free-standing (010) slab of monoclinic (P21/c) ZrO2 with 6 cation layers, after adsorption of 4 H2O per 27 Å² on each of the two surfaces
functional: LDA on r2SCAN+rVV10 geometries
remark: not checked against measurements
formation energy relative to monoclinic P21/c bulk and gas-phase H2O at 0 K: -498.1 meV per cation

free-standing (-111) slab of monoclinic (P21/c) HfO2 with 3 cation layers, after adsorption of 4 H2O per 44 Å² on each of the two surfaces
functional: HSE06 on r2SCAN+rVV10 geometries
remark: not checked against measurements
formation energy relative to monoclinic P21/c bulk and gas-phase H2O at 0 K: -140.2 meV per cation